Calculations on a neutral palladium monovacancy (V_{Pd}) (11-fold site) in NbPd₅Zn (P4/mmm) (supercell size: 28 atoms) with r²SCAN yield a density of electronic states g(E) within roughly 0.4 eV on either side of the Fermi level of 0.246 states/eV per atom.

Calculations on Ta₄NiAl (P4/mcc) with r²SCAN-L yield a density of electronic states g(E) within roughly 0.4 eV on either side of the Fermi level of 0.744 states/eV per atom.

With r²SCAN, we obtain for Sc₆MnGa₅ (Immm) a density of electronic states g(E) within roughly 0.4 eV on either side of the Fermi level of 0.366 states/eV per atom.

Calculations on Fe₂RuCo₅Ni₂ (Cm) with BEEF-vdW yield a density of electronic states g(E) within roughly 0.4 eV on either side of the Fermi level of 1.184 states/eV per atom, a spin polarization near the Fermi level of -30.34 % and a largest on-site spin moment of 2.449 μ_B.

Calculations on a neutral platinum monovacancy (V_{Pt}) in PtZn₃ (Pm3̄m) (supercell size: 32 atoms) with GGA-PBEsol yield a density of electronic states g(E) within roughly 0.4 eV on either side of the Fermi level of 0.310 states/eV per atom.

Calculations on a substitutional Zn impurity at the B site (next to 3 N) in B₅N₄As (Imm2, No. 44) (10% Zn doping) with GFN1-xTB (tight binding) yield a density of electronic states g(E) within roughly 0.4 eV on either side of the Fermi level of 0.029 states/eV per atom.

With r²SCAN, we obtain for Zr₆Fe₃Al₈Ni (C2) (dopants on nearby sites) (remark: not the ground state) a density of electronic states g(E) within roughly 0.4 eV on either side of the Fermi level of 0.758 states/eV per atom, a spin polarization near the Fermi level of -2.99 %, a net μ_spin per cell of 7.624 μ_B and a largest on-site spin moment of 2.572 μ_B.

Calculations on Co4AsSb3 (Pmm2) with GGA-PBEsol yield a density of electronic states g(E) within roughly 0.4 eV on either side of the Fermi level of 0.706 states/eV per atom.

Calculations on a neutral Ge vacancy in CaRh2Ge2 (I4/mmm) (25-atom cell) with HISS yield a density of electronic states g(E) within roughly 0.4 eV on either side of the Fermi level of 0.310 states/eV per atom.

Calculations on a palladium substitutional on iron (Pd_{Fe}) in L12 Fe₃Ga (Pm3̄m) (1 of 24 replaced) with HSE yield a density of electronic states g(E) within roughly 0.4 eV on either side of the Fermi level of 0.349 states/eV per atom, a spin polarization near the Fermi level of -35.02 %, a net μ_spin per cell of 61.25 μ_B and a largest on-site spin moment of 2.929 μ_B.

With r²SCAN+SOC, we obtain for Sr₂IrIn₂ (C2/m) a density of electronic states g(E) within roughly 0.4 eV on either side of the Fermi level of 0.627 states/eV per atom.

Calculations on V substituting for Mo in Mo3Al2C (P4132) (1 in 12) with r²SCAN+SOC yield a density of electronic states g(E) within roughly 0.4 eV on either side of the Fermi level of 0.609 states/eV per atom.

With r²SCAN, we obtain for SrPdMnGe₂ (I4̄m2) a density of electronic states g(E) within roughly 0.4 eV on either side of the Fermi level of 0.419 states/eV per atom, a spin polarization near the Fermi level of 19.81 % and a largest on-site spin moment of 3.883 μ_B.

Calculations on a neutral titanium monovacancy (V_{Ti}) (site 3 of 3) in Ti₅Te (Cmmm) (supercell size: 36 atoms) with HSE yield a density of electronic states g(E) within roughly 0.4 eV on either side of the Fermi level of 0.778 states/eV per atom.

With OFR2, we obtain for Cd₃SnS₄ (P4/mmm) a density of electronic states g(E) within roughly 0.4 eV on either side of the Fermi level of 0.119 states/eV per atom.

Calculations on a neutral manganese monovacancy (V_{Mn}) (site 1 of 4) in Ti₃Mn₈Al (P3m1) (supercell size: 36 atoms) with DFT-LDA yield a density of electronic states g(E) within roughly 0.4 eV on either side of the Fermi level of 1.181 states/eV per atom, a spin polarization near the Fermi level of 1.13 %, a net μ_spin per cell of 2.283 μ_B and a largest on-site spin moment of 1.036 μ_B.

Calculations on a potassium substitutional on strontium (K_{Sr}) (site 2 of 2) in Sr₃ScTa₂O₉ (P3̄m1) (1 of 6 replaced) with r²SCAN yield a density of electronic states g(E) within roughly 0.4 eV on either side of the Fermi level of 0.150 states/eV per atom.

Calculations on neutral interstitial gold (Auᵢ) in AuCu₅Sn₅Bi (P1) (supercell size: 24 atoms) with rev-vdW-DF2 yield a density of electronic states g(E) within roughly 0.4 eV on either side of the Fermi level of 0.350 states/eV per atom.

With OFR2, we obtain for a zinc substitutional on silver (Zn_{Ag}) in AgCu₃ (P4/mmm) (12.5% Zn-doped) a density of electronic states g(E) within roughly 0.4 eV on either side of the Fermi level of 0.278 states/eV per atom.

With HSE, we obtain for MoFeGa (P-62m) a density of electronic states g(E) within roughly 0.4 eV on either side of the Fermi level of 0.343 states/eV per atom.

Calculations on Cs2NbClI5 (I4mm) with r²SCAN+SOC yield a density of electronic states g(E) within roughly 0.4 eV on either side of the Fermi level of 0.745 states/eV per atom.

With r²SCAN-L, we obtain for a magnesium substitutional on platinum (Mg_{Pt}) in MnP-type PtSi (1 of 16 replaced) a density of electronic states g(E) within roughly 0.4 eV on either side of the Fermi level of 0.266 states/eV per atom.

With M06-SX, we obtain for a neutral tellurium monovacancy (V_{Te}) (4-fold site) in Sc₄SbTe₄ (C2/m) (supercell size: 27 atoms) a density of electronic states g(E) within roughly 0.4 eV on either side of the Fermi level of 0.315 states/eV per atom.

Calculations on Cr₂Ta₂C₃ (P1̄) with r²SCAN+SOC yield a density of electronic states g(E) within roughly 0.4 eV on either side of the Fermi level of 0.475 states/eV per atom.